Computed values

The Se-Cl pair (Se_Si–Cl_i) in diamond cubic elemental silicon (Cs-symmetric defect, net charge 0) was studied in HSE06 at r²SCAN's lattice, where its bond length r(Cl–Si) at the defect centre (64-site cell, one-point Brillouin-zone sampling) equals 2.066 Å.
The reaction O-MoCl4* + H2O2 → O-MoCl3(OOH)* + HCl (co-reactant's ligand exchange; following O-H* + MoCl5 → O-MoCl4* + HCl; the grafted Mo is bonded to one O of the surface) on α-cristobalite SiO2(101) terminated by 4.9 non-geminal single silanol groups per nm² (1.63 nm² supercell) was studied in r²SCAN+rVV10 (remark: the saddle may be that of another motion), where its qB(reacting Mo, TS) equals 2.30 e and its qB(reacting Cl, TS) equals -0.28 e.
the gas-phase oxidative addition TaHCp2 + CH3OH → TaH2(CH3O)Cp2 was studied in transition-state theory with Eckart tunneling on ωB97M-V//ωB97X-D3(BJ) (remark: this method missed its lab check on rates; needs a change of spin, so may be far slower; may be far slower at low pressure; a path in another spin may be far faster; strong spin-orbit coupling is left out), where its common logarithm of the limiting high-pressure reaction probability per collision via the singlet route at 100 °C equals -6.9, its common logarithm of the limiting high-pressure reaction probability per collision via the singlet route at 200 °C equals -6.7, its common logarithm of the limiting high-pressure reaction probability per collision via the singlet route at 300 °C equals -6.6 and its common logarithm of the limiting high-pressure reaction probability per collision via the singlet route at 400 °C equals -6.5.
MoF6* dissociation into MoF5* and F* on Si-terminated Mo3Si(110) with 14.8 preadsorbed H atoms per nm² (supercell area of 1.35 nm²) was studied in rev-vdW-DF2 (remark: this method missed its lab check on clean surfaces' barriers), where its ETS − EIS, with the adsorbed reactant as initial state equals 0.35 eV.
Within PBE0-D3(BJ) on r²SCAN+rVV10 geometries, the reaction Si-CH3 + H2S → Si-SH + CH4 of one molecule with one Si-CH3 bond in organosilicate glass (SiCOH) with CH3/Si = 1/3 (Si30C10O55H30 model) (for one 1.84 Å Si–C bond selected for low transition-state energy, attacked Si coordinated by 3 O and 1 C, leaving C by 3 H and 1 Si, at 109°, 111° and 112° to the breaking bond) (remark: not checked against measurements; the glass is a bond-switching model) is found to have a reactant complex energy with respect to the isolated molecule and the empty glass of -0.48 eV.
Within DFT-LDA, t-phase (P42/nmc) Hf0.5Zr0.5O2 with Gd and Si dopants on 12.5% and 6.25% of the cation sites and compensating vacancies on 3.12% of the O sublattice (fully relaxed, single Hf13Zr13Gd4Si2O62 SQS) (remark: the same calculation in r2SCAN+rVV10 missed its lab check; the tetragonal cell is distorted, and is tetragonal only on average) is found to have an average clamped static dielectric constant of 28.5, a minimum principal value of the static relative permittivity tensor at fixed strain of 26.2, an ε2^S (static, ε1^S ≤ ε2^S ≤ ε3^S, principal values) of 29.1 and a highest principal static relative permittivity at constant strain of 30.4.
Substitutional Sr on the Cd site (Sr_Cd) in hexagonal cadmium monosulfide was studied in HSE06 hybrid DFT (remark: a further charge may be stable), where its only stable charge state equals 0.00 e.
Within r²SCAN with HSE06 band edges, substitutional Ru on the Ba site (Ru_Ba) in rhombohedral barium metatitanate (at the chemical-potential limit giving the lowest formation energy, Δμ(Ru) = 0 eV, Δμ(Ba) = -5.1 eV (elemental references)) (remark: not checked against measurements) is found to have a ΔEf(q = +4) with the Fermi energy at the VBM of -4.81 eV, a ΔEf(q = +3) with the Fermi energy at the VBM of -2.94 eV, a ΔEf(q = +2) with the Fermi energy at the VBM of -1.65 eV, a ΔEf(q = +1) with the Fermi energy at the VBM of 0.38 eV, a ΔEf(q = 0) with the Fermi energy at the VBM of 2.94 eV and a ΔEf(q = -2) with the Fermi energy at the VBM of 9.76 eV.
F solute at the Σ17 (530)[001] symmetrical tilt GB in bcc W (most stable solute configuration, Γ = 1/0.88 atoms/nm²) was studied in r2SCAN meta-GGA, where its r_min(F–W) measured from the solute equals 2.20 Å, its Bader partial charge of the F impurity atom equals -0.81 e and its Voronoi cell volume of the F solute equals 15.6 Å3.
Within RPBE//r²SCAN+rVV10, the reaction Br(g) → Br(surface) on initially clean Ru(10-10) after adsorption of 2.2 Br atoms per nm² (0.92 nm² supercell) (remark: r2SCAN+rVV10 missed its lab check; its electronic state is in doubt; r2SCAN+rVV10's magnetism here may be an artefact) is found to have an integral reaction energy at this coverage, averaged from zero coverage of -3.17 eV.
Within DD-PBE0 on HSE06 geometries, C on O's site next to W on Hf's site in monoclinic HfO2 (P21/c) (charge +1, spin 1/2, on the O site with 4 Hf at a mean 2.20 Å, about C1 symmetry, nucleus: W with 6 O at 1.89 to 2.25 Å and 1 C at 1.91 Å, part of the defect, 1.91 Å from the atom with the most spin) (remark: transition-metal guests' couplings missed their lab check; this charge is never the stable one; the PAW potential made test molecules' isotropic parts too large; the isotropic part lacks core polarization) is found to have an isotropic hyperfine parameter a for ¹⁸³W of -20.7 MHz.
Within DFT (PBEsol), Sn diffusion in bulk fcc Ir (remark: the same calculation in r2SCAN missed its lab check) is found to have an energy difference between substitutional Sn and the most stable state of Sn there of 0.00 eV and an energy difference between the substitutional Sn–vacancy pair on Ir sites and the most stable state of Sn there of 1.41 eV.